With r²SCAN, we obtain for La3Pt2Cu4 [C2/m] an electric field gradient Vzz at Pt of 24.3 ×10²¹ V/m² and an electric field gradient asymmetry η at the platinum nucleus of 0.66.

Calculations on a tellurium vacancy in 2H-tungsten telluride [P63/mmc] with HSE06 yield an acceptor ionization energy (-/0) of 1.02 eV and a (-/0) defect level below the bottom of the conduction band of 0.23 eV.

With r²SCAN, we obtain for Ba4GeO [C2/c] a magnetic moment per atom of 0.00 μB per atom.

Calculations on niobium-site tungsten in cation-ordered rock-salt trilithium niobate (in the growth that favours it most) with r2SCAN with HSE06 band edges yield a defect formation energy at the valence band maximum (q = +1) of -3.64 eV, a defect formation energy at the valence band maximum (q = 0) of 0.90 eV and a defect formation energy at the valence band maximum (q = -1) of 5.83 eV.

Calculations on AcSnRuO6 [P-31c] with r2SCAN + spin-orbit coupling yield an orbital magnetic moment of ruthenium with spins along [−0.15 0 1] of -0.019 μ_B, an orbital magnetic moment of oxygen with spins along [−0.15 0 1] of 0.004 μ_B, an orbital magnetic moment of ruthenium with spins along [1 0 0.04] of -0.016 μ_B and an orbital magnetic moment of oxygen with spins along [1 0 0.04] of 0.003 μ_B.

With r²SCAN, we obtain for sodium electro-sodalite (Na4Al3Si3O12) an occupation n_3p per Al atom of 0.7, a mean energy of the filled aluminum 3p states measured from the valence band edge of -7.38 eV, an occupation n_3p per Si atom of 0.9, a mean energy of the filled silicon 3p states measured from the valence band edge of -7.89 eV, an occupation n_2p per O atom of 5.2 and a mean energy of the filled oxygen 2p states measured from the valence band edge of -6.31 eV.

Calculations on zinc silicon nitride [I-42d] with r²SCAN (remark: signs depend on the cell's orientation) yield an ionic Pockels coefficient r63 of 0.28 pm/V.

Calculations on La2P4O13 [C2/c] (at 300 K) with r²SCAN yield a 50% thermal conductivity accumulation frequency of 50 cm-1.

With r2SCAN with HSE06 band edges, we obtain for W on As's site in As2O5 [P41212] (site 4a at 0.1 0.1 0, in equilibrium with the phases into which the crystal would decompose) (remark: further charges may be stable) a defect formation enthalpy with the Fermi energy at midgap of -0.02 eV.

With r²SCAN, we obtain for the 193Ir Mössbauer spectrum of Mg4RuIrSi2 [P-6m2] a quadrupole splitting ΔEQ of Ir of -0.52 mm/s, an electric field gradient Vzz at Ir of -3.34 ×10²¹ V/m² and an electric field gradient asymmetry η at the iridium nucleus of 0.00.

With r2SCAN+rVV10, we obtain for FrNaHgTe2 [Cmme] an electric field gradient Vzz at Hg of -65.8 ×10²¹ V/m², an electric field gradient asymmetry η at the mercury nucleus of 0.07, a Hg NQCC (absolute value) of 616 MHz and a highest-frequency Hg NQR line of 308 MHz.

With r²SCAN, we obtain for Ca2Ni4IrSb3 [P-4m2] (remark: metallic, and in good metals electrons carry most of the heat) a B/G ratio of 4.19, a longitudinal sound velocity of 4.15 km/s, a transverse sound velocity of 1.77 km/s, an average sound velocity of 2.00 km/s, a Debye temp. of 225 K and a minimum lattice contribution to the thermal conductivity of 0.61 W/(m·K).